| crystal | space group | system | functional | remark | result |
|---|---|---|---|---|---|
| hydroxylated α-cristobalite SiO₂(101) with 4.9 single silanols per nm² | - | reaction O-SiMe3* + Hf(NEtMe)4 → O-Hf(NEtMe)3* + SiMe3(NEtMe) (inhibitor's displacement; following O-H* + SiMe3(NMe2) → O-SiMe3* + HNMe2; the grafted Si is bonded to one O of the surface), in-plane supercell area 1.63 nm² | r2SCAN+rVV10 | not checked against measurements; a higher saddle may lie on the way; other bonds change too | energy barrier of the reverse surface reaction, from adsorbed products 2.03 eV |
| gas-phase reaction CHF3 → CF3 + H | - | - | a collision-limit estimate on CCSD(T)//PBE0-D3(BJ) with Lindemann falloff | not checked against measurements | log10 of an upper bound on the rate constant in s⁻¹ at 300 °C, in 100 Pa of N₂ -26.0 |
| Mo3Si | Pm-3n | antisite disorder, long-range order parameter 0.75, where 1 is ordered and 0 random, atoms at rest, averaged over directions | r2SCAN + Kubo-Greenwood on PBEsol geometries | not checked against measurements | residual resistivity ρ_0 99.6 micro-ohm cm |
| Pca2_1 HfO₂:(La,Gd) with 6.25% La and 6.25% Gd on the cation sublattice and 3.12% charge-compensating V_O on the O sublattice | - | unstressed, one Hf₂₈La₂Gd₂O₆₂ SQS, uniform polarization inversion, SA-type oxygen displacement across the cation planes, Pbcm structure on the path | r2SCAN+rVV10 | - | mean displacement of the anion sublattice relative to the cation sublattice 0.780 Å; path-averaged effective charge of an anion -2.01 e |